First-principles data

Q: What does DFT-PBEsol give for a titanium-on-vanadium substitution in orthorhombic WV2NbSi8 [Pmmm] (1-in-4 replacement)?
A: The electronic DOS in a window of about ±0.4 eV centered on the Fermi energy is 0.349 states/eV per atom.

Q: What does SevenNet-0 (machine-learned potential) give for the (010) surface plane of orthorhombic ZnCd2SeTe2 [Imm2] (10.9 Å thick layer)?
A: The E_surf is 0.2 J/m².